## Mg3N2 in P-3m1, +1.5% biaxial strain in the (11-20) plane
DFT-HSE06 results
perpendicular strain ε<sub>⊥</sub> along the (11-20) normal: -0.982 %

## Ti<sub>3</sub>Si<sub>5</sub>C<sub>8</sub> in P3m1, +1% equibiaxial strain in (11-20)
DFT-HSE06 results
perpendicular strain ε<sub>⊥</sub> along the (11-20) normal: -0.517 %

## BaAgBi in P6<sub>3</sub>/mmc, +1.5% equibiaxial strain in (11-20)
DFT-PBEsol results
perpendicular strain ε<sub>⊥</sub> along the (11-20) normal: -0.891 %

## delafossite ScCuO<sub>2</sub> in R-3m, +3% equibiaxial strain in (11-20)
DFT-HSE06 results
perpendicular strain ε<sub>⊥</sub> along the (11-20) normal: -1.940 %

## BaCoZnAl in R3m, +4.5% equibiaxial strain in (11-20)
DFT-r2SCAN results
perpendicular strain ε<sub>⊥</sub> along the (11-20) normal: -2.667 %

## V<sub>3</sub>NbAl<sub>2</sub>N<sub>2</sub> in P3m1, +1.5% equibiaxial strain in (11-20)
DFT-r2SCAN results
perpendicular strain ε<sub>⊥</sub> along the (11-20) normal: -0.967 %

## Ga<sub>2</sub>Al<sub>4</sub>AsBi<sub>5</sub> in P3m1, +2% equibiaxial strain in (11-20)
DFT-PBEsol results
remark: doubtful
perpendicular strain ε<sub>⊥</sub> along the (11-20) normal: -1.522 %

## ordered Mg<sub>0.25</sub>Cd<sub>0.25</sub>Zn<sub>0.5</sub>O in R3m, +3% equibiaxial strain in (11-20)
DFT-r2SCAN results
perpendicular strain ε<sub>⊥</sub> along the (11-20) normal: -2.729 %

## WZ GaAs, -3% equibiaxial strain in (11-20)
DFT-HSE06 results
perpendicular strain ε<sub>⊥</sub> along the (11-20) normal: 1.958 %

## W<sub>2</sub>Ir<sub>3</sub>Co<sub>3</sub> in P-6m2, +0.75% equibiaxial strain in (11-20)
DFT-PBEsol results
perpendicular strain ε<sub>⊥</sub> along the (11-20) normal: -0.501 %

## ordered Ta<sub>0.5</sub>Nb<sub>0.5</sub>Pd<sub>3</sub> in P-6m2, -2% equibiaxial strain in (11-20)
DFT-r2SCAN results
perpendicular strain ε<sub>⊥</sub> along the (11-20) normal: 1.830 %

## NbTe in P6<sub>3</sub>/mmc, -1% equibiaxial strain in (11-20)
DFT-r2SCAN results
perpendicular strain ε<sub>⊥</sub> along the (11-20) normal: 0.913 %

## Ru<sub>2</sub>B<sub>3</sub> in P6<sub>3</sub>/mmc, +1% equibiaxial strain in (11-20)
DFT-r2SCAN results
perpendicular strain ε<sub>⊥</sub> along the (11-20) normal: -0.689 %

## RbPbBi in P63mc, +2% biaxial strain in the (11-20) plane
DFT-HSE06 results
perpendicular strain ε<sub>⊥</sub> along the (11-20) normal: -1.305 %

## Mg<sub>3</sub>Y<sub>3</sub>Au<sub>2</sub>Cu in P-62m, -1.2% equibiaxial strain in (11-20)
DFT-r2SCAN results
perpendicular strain ε<sub>⊥</sub> along the (11-20) normal: 1.299 %

## In<sub>2</sub>CoNiSn<sub>2</sub> in R3m, +0.8% equibiaxial strain in (11-20)
DFT-r2SCAN results
perpendicular strain ε<sub>⊥</sub> along the (11-20) normal: -0.722 %